Calculated properties

According to DFT-HSE06, S substituting for O in Ba2IrO4 in P4/mmm (1 in 16) (remark: not the ground state) has a lattice constant a of 6.140 Å, a lattice constant c of 3.668 Å, a mean distance from the doped site to its nearest neighbour of 2.292 Å and a change in volume per atom of 2.971 %.
According to DFT-PBEsol, the (0 0 1) face of Ba8AuIn2 in C2/m, No. 12 (15.1 Å film) (remark: doubtful: the cells may differ in a second way, such as a distortion that only some of them made, so their differences needn't come from the stated change) has a work function of 2.2 eV.
According to EV93, the (1 0 0) face of Rb2NiS2 in Immm, No. 71 (10.3 Å film) has an ionization potential of 1.8 eV.
At the DFT-PBEsol level, the (1 0 0) face of B5As3Sb2 in C2, No. 5 (11.7 Å film) shows a surface energy of 1.7 J/m².
At the DFT-HSE06 level, a neutral Sr self-interstitial (Sr(i)) in SrCa2PbTe4 in P2/m, No. 10 (32-atom cell) shows a calculated widest gap near the Fermi level of 1.165 eV and a calculated gap between filled and empty levels of 1.165 eV.
According to DFT-r2SCAN, the (1 0 1) face of MnFe2F8 in I-42m, No. 121 (8.7 Å film) (remark: not the ground state) has a surface energy of 0.6 J/m².
According to DFT-HSE06, La4Ni3PdZn2 in Cm has a formation energy of -0.5 eV per atom.
At the PBEsol+DMFT level, Ru3CoAgAl5 in Cm, No. 8 shows a largest lasting moment of a d shell in the paramagnet of 1.748 μB and a largest instantaneous moment of a d shell of 1.945 μB.
At the DFT-PBEsol level, Cs2TaCl4I2 in I4/mmm, No. 139 shows a formation energy of -1.5 eV per atom.
At the MS0 level, the (1 1 0) face of Ca2AgN in Cmcm, No. 63 (10.4 Å film) shows a work function of 2.5 eV.
According to DFT (LDA), GaSn7Si6Ge10 in P1, No. 1 (far pair) (remark: doubtful) has a density of states within about 0.4 eV of the Fermi level of 0.123 states/eV per atom.
According to DFT-r2SCAN, BaCuF6 in R-3m, No. 166 has a density of 4.796 g/cm³, a mean distance to the nearest neighbour of 1.951 Å and a mean distance from Cu to its 6 nearest neighbours of 1.831 Å.
At the DFT-r2SCAN level, a neutral Fe vacancy (site 3 of 3) in Fe3Co4Ga in P4/mmm (32-atom cell) shows a mean outward shift of the defect site's first shell of neighbours of -0.004 Å and a largest shift of a host atom of 0.031 Å.
According to AM05, ordered CsRb2Au3Sb0.5As1.5 in Pm, No. 6 has a hole mass (harmonic mean over directions) of 0.630 m_e and an energy of mixing from CsRb2Au3Sb2 and CsRb2Au3As2 in the R-3m structure of 1.649 meV/atom.
According to HISS, a nanosheet of 4H-AgI in P6_3mc, No. 186 (2 layers) has a mean electron effective mass of 0.32 electron masses.
At the DFT-PBEsol level, ordered Mg0.25Zn0.5Hg0.25S0.25Te0.75 in Pm, No. 6 shows a mean distance from Zn to its 4 nearest neighbours of 2.596 Å and a mean distance from Hg to its 4 nearest neighbours of 2.710 Å.